Calculated properties

BaV6O11 [P63/mmc, no. 194] by r2SCAN+U => formation enthalpy -2.64 eV/atom
defect chalcopyrite HgGa2S4 by BEEF-vdW => formation enthalpy -0.52 eV/atom
Ce3Pd3Bi4 [I-43d, no. 220] by rVV10 => formation enthalpy -0.76 eV/atom
TiBr2 [P-3m1, no. 164] by DFT (PBE) => formation enthalpy -1.09 eV/atom [experiment: formation enthalpy = -402 kJ/mol (298 K)]
HoAu3 [Pmmn, no. 59] by BEEF-vdW, with its ensemble's spread => formation enthalpy -0.72 eV/atom
Mg10Si3O14(OH)4 [Pnn2] by HSE06+D3 => formation enthalpy -2.67 eV/atom [experiment: Mg10Si3O14(OH)4 (superhydrous B, Pnnm): formation enthalpy = -9328 kJ/mol (298 K, drop-solution calorimetry)]
LuNiC2 [Amm2, no. 38] by B3LYP => formation enthalpy -0.35 eV/atom
LiTi2O4 spinel by SCAN => formation enthalpy -3.14 eV/atom